First-principles data

r²SCAN+rVV10 predicts that the reaction Zr-O + H2O → Zr-OH + H-O of one molecule with one Zr-O bond in amorphous ZrSiO4 (at one 2.02 Å bond picked for a low product, with the attacked Zr bonded to 6 O, and the leaving O to 3 Zr at angles of 92° and 159° to the bond, at the transition state) (remark: a learned potential made the glass; other bonds change too; the attacked bond doesn't fully break; a higher saddle may lie on the way) has a distance from the attacked Zr to the leaving O of 2.28 Å, a distance from the attacked Zr to the molecule's O of 2.29 Å, a distance from the molecule's O to the transferred H of 1.37 Å and a distance from the leaving O to the transferred H of 1.04 Å.